compound  space group  case  method  electron affinity χ [eV]  observed
alpha-quartz GeO2  P3_221  (0001)-oriented surface, 5.7 Å film  HSE06@PBE  5.68  -
orthorhombic CdS3Zn2  Cmc2_1  (100)-oriented surface, 5.9 Å film  HSE06@PBE  3.50  -
orthorhombic Sb2Se3  Pnma  isolated sheet, 2 layers  PBE0@PBE  3.77  Sb2Se3 (Pnma): electron affinity = 4.15 eV
trigonal O2Sn  P3_221  (0001)-oriented surface, 10.6 Å film  PBE  5.69  O2Sn (phase not stated): electron affinity = 4.3 eV (conduction band minimum relative to vacuum)
trigonal CdPbSSe  P3m1  (11-20)-oriented surface, 6.1 Å film  rVV10  3.96  -
cubic Ca2H6Os  Fm-3m  (111)-oriented surface, 12.4 Å film  PBE0@PBE  0.58  -
TiSiO4  Cmmm  (100) surface, 9.4 Å film  PBEsol  6.81  -
zinc-blende AlAs  F-43m  (110)-oriented surface, 4.1 Å film  PBEsol+D3(BJ)-ATM  3.83  AlAs (zincblende, F-43m): electron affinity = 3.5 eV (298 K)